DFT results

beta′-Mg₉Si₅, Zn_Mg (4-fold site), 1 of 18 replaced by LDA (remark: doubtful: it includes the strain energy of another functional's geometry) → substitution energy 0.3 eV
ScAsS₃ (P2₁/m) by HSE06+D3(BJ) → bulk modulus 44 GPa
PbCl₂ (lead chloride), (001) thin film, thickness ~9 Å, Br replacing the outermost Cl atoms by PBEsol → ionization potential 6.6 eV
CuSbSe (Pnma), (010) surface, 10.2 Å film by HSE06 → theoretical band gap 0.0 eV
UCr₆P₄ (P6̄m2), Cr_P⁰ (9-fold site), 33-atom supercell by BEEF-vdW → density of states within about 0.4 eV of the Fermi level 1.185 states/eV per atom
(0001)-oriented Na₂Li₂PbSb₂ surface (R3̄m), slab thickness = 8.4 Å by HISS+SOC → electron affinity 2.0 eV
BeTlCl3 (C2/m) by HSE06 → volume 27 Å³/atom
GaBAsSb (Pmm2), V_As⁰, 32-atom supercell, referenced to the pure elements by PET-MAD-S 1.6 (machine-learned potential) (remark: doubtful: a label or description may not fit the structure that was computed) → formation energy 1.3 eV
AgAl4 (I4/m), Ni substituting for Al (site 1 of 2), 1 in 32 by HSE06 → density of states within about 0.4 eV of the Fermi level 0.291 states/eV per atom
(110)-oriented BaCa₂Mg surface (P4mm), slab thickness = 5.8 Å by HSE06 (remark: doubtful: it includes the strain energy of another functional's geometry) → surface energy 0.4 J/m2
GeSiO4 (P-421m), neutral Ge-on-Si antisite, 24-atom cell by r²SCAN → mean outward shift of the defect site's first shell of neighbours 0.066 Å, largest shift of a host atom 0.083 Å
(112̄0)-oriented AgBr₃ surface (R3̄m), slab thickness = 6.3 Å by PET-OMat-S+D3(BJ) (machine-learned potential) → surface energy 0.2 J/m2
Y₅Ru₂Ga (Fmmm), Zn_Ga, 1 of 4 replaced by HSE06 → substitution energy 0.7 eV
LaRuNiAs2 (P4/nmm), (100) surface, 4.2 Å film by r²SCAN → mean distance to the nearest neighbour 2.485 Å, distance between the film's outermost nuclei 2.699 Å, shortest distance between two atoms 2.378 Å
(001)-oriented LaCrF₆ surface (Fm3̄m), slab thickness = 4.2 Å by HSE12s → largest spin moment on one atom 2.530 μB
HfTaSi (P4/mbm) by PBEsol → volume 17 Å³/atom